Q: What does hybrid DFT (HSE06) give for Rb12BaY13SbS25 in R3?
A: The calculated band gap with SOC is 1.80 eV.

Q: What does hybrid DFT (HSE06) give for Bi4K5LaTe10 in C2/m?
A: The calculated band gap with SOC is 1.20 eV.

Task: estimate the hybrid DFT (HSE06) result for Al36IrB11N48 in P1.
Answer: calculated band gap with SOC 1.56 eV

Q: What does hybrid DFT (HSE06) give for Cs5F26O4SbTe4 in P1?
A: The calculated band gap with SOC is 5.07 eV.

Q: What does hybrid DFT (HSE06) give for Na4Li11Sr8CuSi8O32 in I-4?
A: The calculated band gap with SOC is 4.07 eV.

Q: What does DFT (r2SCAN) give for Ca16Si3BiSbTe7 in P1?
A: The calculated band gap with SOC is 1.26 eV.

Task: estimate the hybrid DFT (HSE06) result for Ge2Si17 in R3.
Answer: calculated band gap with SOC 1.08 eV

Task: estimate the hybrid DFT (HSE06) result for Ba4Bi4HfK4O24Sn3 in I-42m.
Answer: calculated band gap with SOC 0.78 eV

Task: estimate the r2SCANh result for AgBa18F17N6 in P1.
Answer: calculated band gap with SOC 1.88 eV, mass per unit volume 5.12 g/cm³ and E_compound − E_competing phases 63 meV per atom

Q: What does hybrid DFT (HSE06) give for As9Cs5Cu15O40Rb10Sb in Cm?
A: The calculated band gap with SOC is 1.41 eV.

Q: What does hybrid DFT (HSE06) give for Cu4In3S16ScSi4 in P-4?
A: The calculated band gap with SOC is 2.80 eV.

Q: What does hybrid DFT (HSE06) give for K6S9SiSn2 in Pnma?
A: The calculated band gap with SOC is 1.81 eV.